DFT results

r²SCAN on r²SCAN+rVV10 geometries run on unsupported 6-cation-layer ZrO₂ (100) slab cleaved from the antipolar Pbca phase, HCl adsorbed on both surfaces at 1 per 27 Å² each, indexed to lattice parameters 10.1, 5.3 and 5.1 Å (remark: not checked against measurements; the bare film is only metastable) finished: mean HCl uptake energy per molecule, relative to the adsorbate-free film (negative if downhill) = -1.980 eV
one-shot HSE06 on r²SCAN+rVV10 orbitals and geometries run on a free-standing (110) film of 6 cation layers cut from tetragonal (P42/nmc) Hf0.5Zr0.5O2, indexed on a 3.6 × 3.6 × 5.2 Å cell, Hf and Zr in alternate planes, with 1 × (O added as a peroxide) on each face per 26 Å² cell (remark: not checked against measurements; the bare film is only metastable; it may have no barrier to the lower form; only metastable) finished: ΔE_rxn for bare film + O₂ → surface peroxide, per O added (negative if exothermic) = 0.026 eV, ΔIP vs. bare film (bulk VBM reference, mean of both surfaces) = -0.20 eV